[B3LYP] ordered Sc0.75Al0.125In0.125N [Pm, no. 6] (remark: doubtful: it includes the strain energy of another functional's geometry): Sc3InN4–Sc3AlN4 mixing energy (P21/m endmembers as reference) = 16.88 meV atom⁻¹